Task: estimate the r2SCAN+rVV10//rev-vdW-DF2 result for the reaction RhCp(CO)2* + O* → Rh(cyclo[CCHCHCHCH])(CO)2* + OH* on Rh(111) (remark: the same calculation in rev-vdW-DF2 missed its lab check; the slab's lower magnetic state isn't used).
Answer: activation barrier with respect to the separately adsorbed reactants 1.13 eV

Q: What does optB88-vdW//rev-vdW-DF2 give for the reaction Ru(CH₃)Cl(CO)₃* + H* → RuCl(CO)₃* + CH₄* on the Ru(0001) surface (remark: the same calculation in rev-vdW-DF2 missed its lab check; a much lower path may exist)?
A: The activation barrier with respect to the separately adsorbed reactants is 1.25 eV.

Task: estimate the RPBE//rev-vdW-DF2 result for cyclo[C(CHCH₂)CHCHCHCH]_ad + O_ad → cyclo[C(CHCH)CHCHCHCH]_ad + OH_ad on the (110) surface of Mo.
Answer: activation barrier with respect to the separately adsorbed reactants 1.40 eV

Task: estimate the r2SCAN+rVV10//rev-vdW-DF2 result for the reaction ZrI4* + H* → ZrI3* + HI* on Si-terminated ZrSi2(021) (axes c < a < b) (remark: the same calculation in rev-vdW-DF2 missed its lab check; the saddle is mainly another motion than the bond's breaking).
Answer: activation barrier with respect to the separately adsorbed reactants 1.99 eV

Task: estimate the optB88-vdW//rev-vdW-DF2 result for the reaction CCHCH₂CCCH₂CH₂CHO* + O* → CCHCH₂CCCH₂CH₂CO* + OH* on the Ir(211) surface (remark: the same calculation in rev-vdW-DF2 missed its lab check).
Answer: activation barrier with respect to the separately adsorbed reactants 1.78 eV

Task: estimate the r2SCAN+rVV10//rev-vdW-DF2 result for the reaction CH3CHCH2* + O* → CH2CHCH2* + OH* on Cu(111) (remark: the same calculation in rev-vdW-DF2 missed its lab check; a lower minimum lies just before the saddle).
Answer: activation barrier with respect to the separately adsorbed reactants 0.49 eV

Task: estimate the optB88-vdW//rev-vdW-DF2 result for the reaction Ti(CH3)(NH)Cl3* + H* → Ti(NH)Cl3* + CH4* on N/Ti-terminated TiN(100) (remark: the same calculation in rev-vdW-DF2 missed its lab check).
Answer: activation barrier with respect to the separately adsorbed reactants 1.11 eV